DFT results

HSE06+D3(BJ) run on an O dangling bond (backed by one Si) near the interface of amorphous SiO2 on monolayer MoS2, 0.8 Å into the amorphous SiO2 from interface 2 (remark: one site in one model; shallow levels aren't counted; includes a wider rearrangement of the stack) finished: energetically favored charge state with EF at the top of the valence band of monolayer MoS2 = 1 e, energetically most favourable defect charge with the Fermi level at the CB edge of a single MoS2 layer = -1 e